Calculations on In dissolved interstitially in a-SiCN:H with 39% H (averaged over cells with only the lowest-energy site of each counted) with PBEsol on r²SCAN geometries (remark: not checked against measurements; the glass is a bond-switching model) yield a (+1/0) charge transition level above the VBM of 2.23 eV.
With r²SCAN+rVV10//rev-vdW-DF2, we obtain for the elementary step NC(O)O* + * → CO2* + N* on Cu(111) (remark: not checked against measurements) a reaction energy with each species adsorbed separately of 0.36 eV.
Calculations on Ag occupying a single Si vacancy 3.1 Å below the δ-Ni2Si(100) surface with Ni termination (axes chosen so that b < a < c) with rev-vdW-DF2 yield a vertical position of Ag above the clean surface's outermost atoms of -3.01 Å, a displacement Δr of Ag from its nominal lattice site of 0.11 Å, a shortest Ag–Ni distance of 2.44 Å, a shortest Ag–Si distance of 2.78 Å, a QTAIM charge of Ag of -0.19 e and a maximum relaxation distance of any host atom of 0.56 Å.
Calculations on CH3CHNCH3(ads) on RuAl(100) with Al termination with detailed balance with unit sticking on optB88-vdW//rev-vdW-DF2 (remark: the same calculation in rev-vdW-DF2 missed its lab check on binding energies) yield a lg(k_des/s⁻¹) at T = 200 °C of 2.2, a lg(k_des/s⁻¹) at T = 300 °C of 5.0 and a lg(k_des/s⁻¹) at T = 400 °C of 6.9.
With r²SCAN+rVV10, we obtain for Si dangling bond with two Si and one O back bonds near the Si(001)/SiO2 interface (1.2 Å into the Si from interface 1, total charge 0, reaction: Si-H + H2O → Si-OH + H2) (remark: one path at one site in one model; not checked against measurements) an E(initial) w.r.t. isolated passivated site (q = 0) + gas-phase H2O of -0.63 eV and a transition-state energy relative to the isolated neutral passivated site and gas-phase H2O of 0.66 eV.
With optB88-vdW//rev-vdW-DF2, we obtain for the elementary step HCOOH* + * → HCOO* + H* on Rh(111) (remark: not checked against measurements) a reaction energy with each species adsorbed separately of -0.61 eV.
Calculations on the reaction Ru(acac)2(CO)2 → Ru(acac)2(CO)* + CO* (Ru(acac)2(CO)2 = bis(acetylacetonato)dicarbonylruthenium) at a full inhibitor layer of aniline (bound by aniline → C6H6N* + ½ H2; 1.9 per nm²), less one molecule per cell, on pristine Ru(0001) (in-plane cell area 1.57 nm²) with optB88-vdW//r²SCAN+rVV10 (remark: not checked against measurements) yield a saddle-point energy relative to the isolated reactants of -2.51 eV, an activation barrier relative to the adsorbed state of 0.11 eV, a ΔETS, inhibited minus uninhibited surface, each at its best site of 0.36 eV and a reaction energy to the adsorbed products, relative to the separated reactants of -3.10 eV.
With r²SCAN on r²SCAN+rVV10 geometries, we obtain for an N atom (bonded to 2 C, and to Si of the surface) of intact adsorbed pyridine on bare β-Si3N4 (0001) surface (surface coverage 0.67 nm⁻²) (remark: the surface is metastable, as it has a lower form) a net Bader charge of the nitrogen atom in the ground state of -1.48 e, a Bader charge of N with the core hole (hole charge included) of -1.30 e and a Bader electron gain ΔN of the adsorbate in response to core ionization (overestimates the transferred charge) of 0.48.
With HSE06 on r²SCAN geometries, we obtain for (111) cleavage of silicon (Fd-3m, No. 227) (cleaved between atomic layers spaced 2.36 Å apart) (remark: not checked against measurements) a relaxed W_sep (1×1 cell, total for the two surfaces) of 3.20 J m⁻².
Calculations on trichloro(cyclopentadienyl)hafnium adsorbed on a full inhibitor layer of bis(dimethylamino)dimethylsilane (bound by SiMe2(NMe2)2 + H* → SiC4H12N* + C2H7N; 2.1 per nm²), less one molecule per cell, on amorphous SiO2 surface bearing 4.1 OH groups per nm² (in-plane cell area 1.45 nm²) with transition-state theory on HSE06-D3(BJ)//r²SCAN+rVV10 (remark: not checked against measurements; one patch of a glass that a learned potential made; the reference layer relaxed to a lower form; the slab has a lower form; with estimated vibrations) yield an activation energy of non-dissociative desorption at 250 °C (Arrhenius) of 0.74 eV, a decadic logarithm of the molecular desorption rate constant in s⁻¹ at 150 °C of 9.0, a decadic logarithm of the molecular desorption rate constant in s⁻¹ at 250 °C of 10.7 and a decadic logarithm of the molecular desorption rate constant in s⁻¹ at 350 °C of 11.8.
Calculations on the reaction Si2H6* + I* → SiH3SiH2* + HI* on Si-terminated TaSi2(10-12) precovered with 6.5 I per nm² (slab cell with a surface area of 1.53 nm²) with harmonic transition-state theory on r²SCAN+rVV10//rev-vdW-DF2 (remark: the same calculation in rev-vdW-DF2 missed its lab check on clean surfaces' barriers; the surface itself rearranges; an adsorbed state may be short-lived; the barrier may be too high, as the path starts above the reactants' lowest state; the layer rearranges into a higher form than its reference, and a lower one may exist; the search may have missed a lower arrangement of the layer; only an estimate, as no saddle converged) yield a log10 of the forward reaction rate per site in s⁻¹ at unit coverages and 200 °C of -19.4, a log10 of the forward reaction rate per site in s⁻¹ at unit coverages and 300 °C of -14.3, a log10 of the forward reaction rate per site in s⁻¹ at unit coverages and 400 °C of -10.6 and a log10 of the backward rate constant in site⁻¹ s⁻¹ at 300 °C and unit coverages of -7.5.
Calculations on an O atom (bonded to 3 Ga; 3.77 Å from the defect) at interstitial H (charge -1; as a hydroxyl; nearest metals Ga at 2.3 Å, Zn at 2.5 Å, Ga at 2.8 Å, Zn at 2.8 Å and Ga at 2.9 Å) in amorphous In-Ga-Zn oxide (In:Ga:Zn = 1:3:2) with r²SCAN (remark: not checked against measurements; a learned potential made the glass; metals trap two of the electrons, and in HSE06 such forms are almost never as stable as charge +1; without the cell's charged background, about 0.2 eV higher per unit of positive charge; with the core hole its sign may differ) yield an initial-state O 1s binding energy relative to the average for oxygen in the defect-free film of 0.20 eV and an initial-state ΔBE(O 1s) vs. the same atom without the defect of 0.09 eV.
Calculations on the reaction SiH4 → SiH3* + H* on amorphous Al2O3 surface bearing 7.2 OH groups per nm² (in-plane cell area 1.11 nm²) with r²SCAN+rVV10 (remark: one patch of a glass that a learned potential made; the slab has a lower form) yield a Si–O separation at the saddle point for the bond that forms of 1.82 Å, a H–Al separation at the saddle point for the bond that forms of 1.72 Å, a dTS(Si–H) of the bond cleaved in the reaction of 1.77 Å and a lower bound on the imaginary frequency of the transition state of 90 1/cm.
Calculations on a fully strained (unrelaxed in-plane) epitaxial Au layer on Al(100) with r²SCAN+rVV10 yield a pseudomorphic strain of the layer relative to its own face-centred cubic (100) plane (positive when stretched) of -2.7 %.
Calculations on an O vacancy with added H near the interface of amorphous SiO2 on amorphous InGaZnO4 (3.3 Å into the amorphous InGaZnO4 from interface 1) with TASK (remark: one site in one model; the glass itself may hold the carrier; the passivant doesn't stay bonded at the defect; includes a wider rearrangement of the stack; its depth differs with its charge; the same calculation in HSE06 missed its lab check) yield a Fermi level above the amorphous InGaZnO4 VBM at which charge states +3 and +1 have equal formation energy of 1.84 eV.
With PBE0-D3(BJ), we obtain for the gas-phase reaction InMe2(NEt2) → InHMe2 + EtN=CHMe (remark: not checked against measurements) a one-step activation enthalpy at 298 K of 119.9 kJ/mol and a Δ‡S (one step, 298 K, 1 bar) of -15 J/(mol K).